Calculated properties

## YCrO4 (I41/a), (001) surface, 11.1 Å film
GGA-PBEsol results
surface energy γ: 0.7 J/m²

## L10 NiFe, neutral point defect Bᵢ, supercell of 32 atoms
r2SCAN+rVV10 results
density of states N(E) averaged over approximately EF ± 0.4 eV: 0.557 states/eV per atom
spin polarisation of the electronic states near the Fermi level: -50.26 %
net spin magnetization integrated over the cell: 54.21 μB
maximum site-projected spin moment: 2.914 μB